First-principles data

Formula; Case; Theory; Remark; Result
bare (110)-oriented tungsten surface; ordered monolayer of the amine C6H7N (R-NH2 → RNH2*, R = phenyl), 4.04 molecules per nm², 2 per cell; optB88-vdW on rev-vdW-DF2 geometries; "this kind of calculation missed its lab check; such changes were mostly too negative; noisy by about 0.05 eV"; work function change upon coating -2.09 eV
hydroxyl-terminated α-Al2O3(0001) (bridging OH, 15.3 nm⁻²); ordered monolayer of the silanetriol C18H40O3Si (O-H* + R-Si(OH)3 → O-Si(OH)2R* + H2O, R = octadecyl), 3.41 molecules per nm², 2 per cell; rev-vdW-DF2; "this kind of calculation missed its lab check; such changes were mostly too negative; the silanes aren't cross-linked"; ΔWF upon coating (vacuum-level offset, band bending not included) 1.00 eV
bare wurtzite ZnO(10-10); ordered monolayer of the phosphonic acid C12H27O3P (R-PO(OH)2 → RPO3H* + H*, R = dodecyl, H* on a surface anion), 2.98 molecules per nm², 1 per cell; r²SCAN+rVV10 on rev-vdW-DF2 geometries; "this kind of calculation missed its lab check; such changes were mostly too negative; protons moved, so the layer isn't quite the equation's product"; ΔWF upon coating (vacuum-level offset, band bending not included) 0.33 eV
bare (111)-oriented copper surface; ordered monolayer of the phosphonic acid C12H24F3O3P (R-PO(OH)2 → RPO3H* + ½ H2, R = 12,12,12-trifluorododecyl), 3.04 molecules per nm², 1 per cell; optB88-vdW on rev-vdW-DF2 geometries; "this kind of calculation missed its lab check; such changes were mostly too negative; noisy by about 0.05 eV"; work function change upon coating -0.30 eV
bare Au(111); ordered monolayer of the carboxylic acid C13H26O2 (R-COOH → RCOO* + ½ H2, R = dodecyl), 4.58 molecules per nm², 1 per cell; optB88-vdW on rev-vdW-DF2 geometries; "this kind of calculation missed its lab check; such changes were mostly too negative; noisy by about 0.05 eV; without the herringbone reconstruction"; work function change upon coating -0.83 eV
bare (111)-oriented iridium surface; ordered monolayer of the thiol C18H38S (R-SH → RS* + ½ H2, R = octadecyl), 3.93 molecules per nm², 1 per cell; rev-vdW-DF2; "this kind of calculation missed its lab check; such changes were mostly too negative"; work function change upon coating -2.00 eV
bare TiN(100); ordered monolayer of the phosphonic acid C10H6F17O3P (R-PO(OH)2 → RPO3* + H2, R = 1H,1H,2H,2H-perfluorodecyl), 2.8 molecules per nm², 1 per cell; BEEF-vdW on rev-vdW-DF2 geometries; "this kind of calculation missed its lab check; such changes were mostly too negative"; work function change upon coating 2.53 eV
bare (0001)-oriented ruthenium surface; ordered monolayer of the phosphonic acid C10H6F17O3P (R-PO(OH)2 → RPO3* + H2, R = 1H,1H,2H,2H-perfluorodecyl), 2.27 molecules per nm², 1 per cell; r²SCAN+rVV10 on rev-vdW-DF2 geometries; "this kind of calculation missed its lab check; such changes were mostly too negative"; work function change upon coating 0.29 eV
bare (110)-oriented molybdenum surface; ordered monolayer of the thiol C12H26S (R-SH → RS* + ½ H2, R = dodecyl), 4.77 molecules per nm², 1 per cell; BEEF-vdW on rev-vdW-DF2 geometries; "this kind of calculation missed its lab check; such changes were mostly too negative"; work function change upon coating -1.86 eV
bare (0001)-oriented cobalt surface; ordered monolayer of the carboxylic acid C9H18O2 (R-COOH → RCOO* + ½ H2, R = octyl), 4.76 molecules per nm², 1 per cell; rev-vdW-DF2; "this kind of calculation missed its lab check; such changes were mostly too negative"; work function change upon coating -1.68 eV
Ge(100)-(2×1), with one H on each dimer atom; ordered monolayer of the alkyne C8H6 (Ge-H* + R-C≡CH → Ge-CH=CHR*, R = phenyl), 3.13 molecules per nm², 2 per cell; BEEF-vdW on rev-vdW-DF2 geometries; "this kind of calculation missed its lab check; such changes were mostly too negative"; ΔWF upon coating (vacuum-level offset, band bending not included) -0.78 eV
H-terminated Si(100)-(2×1) (one H per dimer atom); ordered monolayer of the alkyne C20H38 (Si-H* + R-C≡CH → Si-CH=CHR*, R = octadecyl), 3.38 molecules per nm², 2 per cell; optB88-vdW on rev-vdW-DF2 geometries; "this kind of calculation missed its lab check; such changes were mostly too negative"; ΔWF upon coating (vacuum-level offset, band bending not included) -0.85 eV
β-Si3N4(0001) (6.0 OH/nm², 6.0 NH/nm²); ordered monolayer of the silanetriol C4H12O3Si (O-H* + R-Si(OH)3 → O-Si(OH)2R* + H2O, R = butyl), 2 molecules per nm², 1 per cell; rev-vdW-DF2; "this kind of calculation missed its lab check; such changes were mostly too negative; the silanes aren't cross-linked"; ΔWF upon coating (vacuum-level offset, band bending not included) -0.35 eV
clean Cu2O(111); ordered monolayer of the sulfonic acid C4H10O3S (R-SO3H → RSO3* + H*, R = butyl, H* on a surface anion), 3.23 molecules per nm², 1 per cell; BEEF-vdW on rev-vdW-DF2 geometries; "this kind of calculation missed its lab check; such changes were mostly too negative; a non-stoichiometric surface may be more stable; includes a rearrangement of the surface"; ΔWF upon coating (vacuum-level offset, band bending not included) -0.71 eV
bare monoclinic HfO2(-111); ordered monolayer of the phosphonic acid C8H19O3P (R-PO(OH)2 → RPO3H* + H*, R = octyl, H* on a surface anion), 2.29 molecules per nm², 1 per cell; optB88-vdW on rev-vdW-DF2 geometries; "this kind of calculation missed its lab check; such changes were mostly too negative; protons moved, so the layer isn't quite the equation's product"; ΔWF upon coating (vacuum-level offset, band bending not included) -1.28 eV
bare (111)-oriented silver surface; ordered monolayer of the carboxylic acid C9H18O2 (R-COOH → RCOO* + ½ H2, R = octyl), 3.97 molecules per nm², 2 per cell; rev-vdW-DF2; "this kind of calculation missed its lab check; such changes were mostly too negative"; work function change upon coating -0.24 eV